{"formula": "cleavage of Co(CH₂CHCH₂)(CO)₃* into Co(CH₂CHCH)(CO)₃* + H* on a CoSi₂(111) slab terminated by Si and pre-covered by 6.1 CH₂CHCH₂ per nm²", "case": "in-plane cell area 1.49 nm²", "xc": "harmonic transition-state theory on RPBE//rev-vdW-DF2", "remark": "the surface itself rearranges; may be too fast, as any rise to the separated fragments isn't counted", "log10 of the reaction probability per collision from the gas (300 °C, if the layer doesn't block it)": -38.8}
{"formula": "tungsten disilicide", "sg": "I4/mmm", "case": "Irᵢ diffusion", "xc": "PBEsol on r2SCAN geometries", "remark": "not checked against measurements; may not be converged with the cell's size", "solution energy at the highest saddle (against bulk Ir) [eV]": 8.05}
{"formula": "gas-phase reaction InMe2(CF3) → InMe(CF3) + Me", "xc": "a collision-limit estimate on CCSD(T)//PBE0-D3(BJ)", "remark": "not checked against measurements", "log10 of an upper bound on the high-pressure rate constant in s⁻¹ (200 °C)": -11.5, "log10 of an upper bound on the high-pressure rate constant in s⁻¹ (300 °C)": -6.3, "log10 of an upper bound on the high-pressure rate constant in s⁻¹ (400 °C)": -2.7}
{"formula": "α-quartz SiO₂(101̄0) at 7.6 vicinal silanol groups/nm²", "case": "etch step (*O)3Si(OH) + HF(g) + HF(g) → (*O)2SiF(OH) + *OH + HF(g) (HF breaking the Si-O back bond, with a second HF as the proton's relay), simulation cell of 1.31 nm²", "xc": "r2SCAN+rVV10", "zero-point correction to the activation barrier (from the adsorbed state) [eV]": -0.04, "zero-point correction to the transition-state energy (relative to the separated reactants) [eV]": 0.12, "zero-point correction to the co-adsorption energy of both molecules before reaction [eV]": 0.16, "zero-point correction to the reaction energy (from the separated reactants to the separated products) [eV]": 0.11}